DFT-r2SCAN run on ordered Sr2Li2As0.5P0.5Bi (P-6m2, no. 187) finished: calculated density = 4.761 g/cm3, average nearest-neighbor distance = 2.905 angstrom, lattice constant a = 4.656 angstrom, length of lattice vector c = 16.76 angstrom, average of the 3 shortest interatomic distances from the Li site = 2.688 angstrom
DFT-r2SCAN run on HfCu4Zn (F-43m, no. 216), under uniaxial strain of -0.5% in the [110] direction finished: calculated density = 10.34 g/cm3, average nearest-neighbor distance = 2.546 angstrom, shortest Hf nearest-neighbour distance = 2.830 angstrom, longest center-to-vertex distance in the Hf coordination polyhedron = 2.965 angstrom, strain averaged over the two transverse directions = 0.139 %
rev-vdW-DF2 run on VSeS (Pm), spins alternating (010) planes finished: calculated density = 4.978 g/cm3, average nearest-neighbor distance = 2.377 angstrom
DFT-PBEsol run on HgBe2Te3 (Imm2, no. 44) finished: calculated density = 6.514 g/cm3, average nearest-neighbor distance = 2.488 angstrom, lattice constant a = 4.131 angstrom, b-axis lattice constant = 12.45 angstrom, length of lattice vector c = 5.965 angstrom, average of the 4 shortest interatomic distances from the Be site = 2.447 angstrom
r2SCAN+rVV10 run on SnGeIn2O5 (P3m1, no. 156) finished: calculated density = 6.659 g/cm3, average nearest-neighbor distance = 2.263 angstrom, lattice constant a = 3.361 angstrom, length of lattice vector c = 12.77 angstrom, average of the 6 shortest interatomic distances from the Sn site = 2.513 angstrom
DFT-PBEsol run on CrPt9Ag2 (P4/mmm, no. 123) finished: calculated density = 18.72 g/cm3, average nearest-neighbor distance = 2.731 angstrom, lattice constant a = 3.908 angstrom, length of lattice vector c = 11.75 angstrom, average of the 12 shortest interatomic distances from the Ag site = 2.789 angstrom
DFT-r2SCAN run on FePd3Au (Cmcm, no. 63) finished: calculated density = 12.65 g/cm3, average nearest-neighbor distance = 2.723 angstrom, lattice constant a = 3.988 angstrom, b-axis lattice constant = 19.02 angstrom, length of lattice vector c = 3.957 angstrom, average of the 12 shortest interatomic distances from the Au site = 2.762 angstrom
DFT-r2SCAN run on LaRuGe3 (I4mm, no. 107) finished: calculated density = 7.627 g/cm3, average nearest-neighbor distance = 2.569 angstrom, lattice constant a = 4.434 angstrom, length of lattice vector c = 10.14 angstrom, average of the 5 shortest interatomic distances from the Ru site = 2.426 angstrom
DFT-r2SCAN run on LaCoNiGa5 (C2/c, no. 15) finished: calculated density = 7.473 g/cm3, average nearest-neighbor distance = 2.439 angstrom, lattice constant a = 7.960 angstrom, b-axis lattice constant = 9.746 angstrom, length of lattice vector c = 7.956 angstrom, conventional unit cell angle β = 119.4 deg
DFT-r2SCAN run on Al4B3N3As4 (R3m, no. 160) finished: calculated density = 4.250 g/cm3, average nearest-neighbor distance = 1.955 angstrom, lattice constant a = 2.845 angstrom, length of lattice vector c = 80.60 angstrom, average of the 4 shortest interatomic distances from the N site = 1.782 angstrom
DFT-r2SCAN run on Ti4PbC2Se (P-6m2) finished: calculated density = 7.178 g/cm3, average nearest-neighbor distance = 2.323 angstrom, lattice constant a = 3.240 angstrom, length of lattice vector c = 12.77 angstrom, average of the 3 shortest interatomic distances from the Ti site = 2.161 angstrom
DFT-r2SCAN run on ordered Mg0.4Cd0.4Zn0.2S (R3m, no. 160) finished: calculated density = 4.501 g/cm3, average nearest-neighbor distance = 2.615 angstrom, lattice constant a = 3.730 angstrom, length of lattice vector c = 45.84 angstrom, average of the 6 shortest interatomic distances from the S site = 2.642 angstrom